AgAuPt2 in P2/m ((001) in-plane biaxial strain of +1%) was studied in SOGGA, where its calculated energy gap equals 0.00 eV.
N6Ti2W3Zr in P4/mmm (lattice parameters set to Hf3ZrTi2N6 values) was studied in DFT (r2SCAN), where its calculated energy gap equals 0.00 eV.
Ba3SeO6 in R-3 was studied in mTASK, where its calculated energy gap equals 4.48 eV.
Within TASK, AlGaLi2O4 in I-4 is found to have a calculated energy gap of 6.34 eV.